At the DFT-r2SCAN level, Nb3Mo4 (R3m) shows a length of lattice vector a of 4.530 Å and a lattice constant c of 19.53 Å. According to DFT-r2SCAN, Mo substituting for Ru in RuCuAl (F-43m) (6.25% Mo) has a length of lattice vector a of 5.638 Å, an average distance from the impurity site to the 4 nearest atoms of 2.418 Å and a ΔV<sub>atom</sub>/V<sub>atom</sub> of 0.522 %.